* PdNi₃Se₆ in R3, neutral V_Ni (site 3 of 3), 30-atom cell, from the pure elements: r²SCAN+rVV10 (remark: doubtful: it includes the strain energy of another functional's geometry) formation energy 1.36 eV
* Ti₄MoC₄ in I4/m: HSEsol+SOC density of states within about 0.2 eV of the Fermi level 0.342 states/eV per atom
* Sc₂Rh₄ZnSn in R-3m, Al_Zn, 1 in 4: N12 (remark: doubtful: it includes the strain energy of another functional's geometry) substitution energy -0.87 eV
* InGaAlN₃ in Pmm2: PBEsol volume 12.3 Å³/atom
* Bi₂Si₃O₉ in P6₃/m, Cr_Bi, 1 in 4: r²SCAN+rVV10 calculated widest gap near the Fermi level 2.630 eV, calculated gap between filled and empty levels 2.630 eV
* WSi5C6 in Pmm2, neutral C vacancy (site 2 of 4), 48-atom cell: r²SCAN+SOC density of states within about 0.4 eV of the Fermi level 0.209 states/eV per atom
* LaCu₃P₂ in C2/m, (1 0 0) surface, 6.6 Å film: HSE06 density of states within about 0.2 eV of the Fermi level 0.252 states/eV per atom
* Cu2HgI4 in P-42m, Br substituting for I, 1 in 16: GFN1-xTB (tight binding) calculated gap between filled and empty levels 2.643 eV
* NaLuSO in Fdd2: optB88-vdW (remark: doubtful: it includes the strain energy of another functional's geometry) energy of mixing from NaLuO2 and NaLuS2 in the I41/amd structure 189.9 meV/atom
* MgPtO₃ in R3c: PBEsol bulk modulus 199 GPa
* MgZnGaAl₂ in I4mm: r²SCAN density of states within about 0.4 eV of the Fermi level 0.212 states/eV per atom
* Ba₂N₂At in C2/c: PBEsol formation energy -1.09 eV/atom
* Nb₅Cr₄Al in P4/mmm, (1 1 0) surface, 8.8 Å film: r²SCAN surface energy 2.53 J/m2
* cubic Zn₃N₂, Al_Zn, 1 in 24: MACE-MPA-0 (machine-learned potential) substitution energy -2.13 eV
* YAu3Ga2 in C2/m: PET-MAD-S 1.6 (machine-learned potential) volume 18.9 Å³/atom
* La2PdGe2 in C2/m, Pt substituting for Pd, 1 in 6: PBEsol density of states within about 0.4 eV of the Fermi level 0.655 states/eV per atom
* La₂Pd₃CuAl₄ in P-4m2: OFR2 density of states within about 0.4 eV of the Fermi level 0.712 states/eV per atom
* MgPtPdAl in F-43m, (110) surface, 4.4 Å film: HSE06 calculated band gap 0.00 eV
* Ni₃Sn in I4/mmm: LDA (remark: doubtful: it includes the strain energy of another functional's geometry) formation energy -0.10 eV/atom; vs measured: Ni3Sn (MgCd3 type, P63/mmc): formation enthalpy = -24.6 kcal/mol (298 K)
* Ta2Pd3 in I4/mmm, (110) surface, 4.0 Å film: PBEsol density of states within about 0.2 eV of the Fermi level 1.033 states/eV per atom
* Al₆As₅Se in C2/m: r²SCAN volume 18.4 Å³/atom
* Ti₄Nb₄Rh in I4/mmm, (1 0 0) surface, 9.6 Å film: HSE06 (remark: doubtful: it includes the strain energy of another functional's geometry) surface energy 1.94 J/m2
* 3R β-CuCNS, Mo_Cu, 1 in 8: HSE06 net spin moment of the cell 1 μB, largest spin moment on one atom 0.420 μB
* SrMg₈Zn₄ in I4/mmm, neutral Nᵢ, 52-atom cell, from the pure elements: HSE06 (remark: doubtful: it includes the strain energy of another functional's geometry) formation energy -1.18 eV
* FePt₄Ni₄ in I4/mmm: r²SCAN+rVV10 volume 12.8 Å³/atom
* Zr₇SnNb₂C₄N₆ in Cm, far pair: PBEsol (remark: doubtful: the reference from which the result counts may be unsound) interaction energy of the pair (negative for attraction) -0.064 eV
* Mg₂Ag₄Ga₂OF₁₃ in P1, close pair: HSE06 (remark: doubtful: the reference from which the result counts may be unsound) interaction energy of the pair (negative for attraction) 0.265 eV
* MgLaPt in P4/nmm, (1 0 0) surface, 6.3 Å film: HSE06 work function 3.21 eV
* KGaH₂ in Cmcm: PBEsol (remark: without LO-TO splitting) highest zone-center phonon frequency 1607 cm-1
* KGaCr2O8 in C2/m, neutral Cr vacancy, 36-atom cell, from the pure elements: r²SCAN+rVV10 (remark: doubtful: it includes the strain energy of another functional's geometry) formation energy 10.68 eV
* Ru2CuAl3, (010) film, about 12 Å thick ({110} on the underlying cubic axes), with Co for the outermost Ru: r²SCAN (remark: doubtful) work function 4.72 eV
* Ta₆Nb, film, in (100) orientation,, about 10 Å thick ({210} on the underlying cubic axes), with Hf for the outermost Ta: HSE06 calculated band gap 0.00 eV